Computed values

Within r²SCAN+U, monoclinic CaLaMnNbO₆ (space group Pc, no. 7) is found to have a net magnetic moment μ of 0.00 μB per atom.
Within HSE06, monoclinic NbV₃O₈ (space group P2/m, no. 10) (remark: the magnetic order is undecided) is found to have a net magnetic moment μ of 0.33 μB per atom.
Within r²SCANh, cubic ordered MgSe₀.₀₆₂₅S₀.₉₃₇₅ (space group I-43m, no. 217) is found to have a net magnetic moment μ of 0.00 μB per atom.
Within PBEsol, orthorhombic NbNiAs (space group Pnma, no. 62) is found to have a net magnetic moment μ of 0.00 μB per atom.
monoclinic Li₂Sn₂Se₃ (space group P2₁/c, no. 14) was studied in r²SCAN+rVV10, where its net magnetic moment μ equals 0.00 μB per atom.
Within r2SCAN, trigonal Mo₂Ga₂C (space group P-3m1, no. 164) is found to have a net magnetic moment μ of 0.00 μB per atom.
Within r²SCAN+rVV10, vacancy-ordered double perovskite rubidium hexabromostannate (space group Fm-3m, no. 225) is found to have a net magnetic moment μ of 0.00 μB per atom.
In experiments on CeCo4B (P6/mmm), the saturation moment per atom is 0.183 μB (CeCo4B type, 4.2 K). CeCo4B (space group P6/mmm) was studied in r2SCAN, where its net magnetic moment μ equals 0.54 μB per atom.
Within r2SCAN, tetragonal MnCoSn₄ (space group I422, no. 97) is found to have a net magnetic moment μ of 0.00 μB per atom.
Cu2HgGeTeS3 (space group Cm) was studied in HSE06+D3, where its net magnetic moment μ equals 0.00 μB per atom.
PbSi7 (space group P-43m) was studied in PBEsol, where its net magnetic moment μ equals 0.00 μB per atom.
Hf15NbO32 (space group P1) was studied in r2SCAN (remark: the magnetic order is undecided), where its net magnetic moment μ equals 0.02 μB per atom.
Within r²SCAN+rVV10, MoPd3 (space group R-3m) is found to have a net magnetic moment μ of 0.00 μB per atom.
monoclinic Mg₅Ti₁₃O₃₀ (space group Pm, no. 6) was studied in r2SCAN (remark: the magnetic order is undecided), where its net magnetic moment μ equals 0.04 μB per atom.
rhombohedral Bi₂CdTiO₆ (space group R3, no. 146) was studied in r2SCAN, where its net magnetic moment μ equals 0.00 μB per atom.
Within r2SCAN, LaPO4 (space group P21/c) is found to have a net magnetic moment μ of 0.00 μB per atom.
Zn2As2O7 (space group C2/c) was studied in r²SCAN+rVV10, where its net magnetic moment μ equals 0.00 μB per atom.
Within r2SCAN, hexagonal Ti₆Sn₂P (space group P-62m, no. 189) is found to have a net magnetic moment μ of 0.00 μB per atom.
orthorhombic LaPtAl (space group Pnma, no. 62) was studied in r2SCAN, where its net magnetic moment μ equals 0.00 μB per atom.
W3B2 (space group Cmmm) was studied in r2SCAN, where its net magnetic moment μ equals 0.00 μB per atom.
orthorhombic Cu₈SiS₆ (space group Pmn2₁, no. 31) was studied in HSE06, where its net magnetic moment μ equals 0.00 μB per atom.
Y3Ni6Ga2 (space group Im-3m) was studied in r2SCAN, where its net magnetic moment μ equals 0.00 μB per atom.
Within r2SCAN, monoclinic Ra₃Zn₂Ga (space group C2/c, no. 15) is found to have a net magnetic moment μ of 0.00 μB per atom.
cubic CaY₁₆Zn₇S₃₂ (space group P-43m, no. 215) was studied in r²SCANh, where its net magnetic moment μ equals 0.00 μB per atom.
Within HSE06+D3, trigonal BaAg₂MnV₂O₈ (space group P-3, no. 147) (remark: the magnetic order is undecided) is found to have a net magnetic moment μ of 0.36 μB per atom.
hexagonal Nb₂Cu₃Sb₄ (space group P6₃/mmc, no. 194) was studied in r2SCAN, where its net magnetic moment μ equals 0.00 μB per atom.
W31Zn (space group Fm-3m) was studied in r2SCAN, where its net magnetic moment μ equals 0.00 μB per atom.
Within r²SCAN+rVV10, hexagonal gallium iodate (space group P6₃, no. 173) is found to have a net magnetic moment μ of 0.00 μB per atom.
tetragonal Cu₂SeBr (space group I-42d, no. 122) was studied in HSE06+D3, where its net magnetic moment μ equals 0.23 μB per atom.
orthorhombic BaGaN (space group Cmcm, no. 63) was studied in HSE06, where its net magnetic moment μ equals 0.00 μB per atom.
Within r2SCAN, Ca2Mg2Al15 (space group R-3m) is found to have a net magnetic moment μ of 0.00 μB per atom.
Within r²SCAN+rVV10, La2ICl5 (space group Pm) is found to have a net magnetic moment μ of 0.00 μB per atom.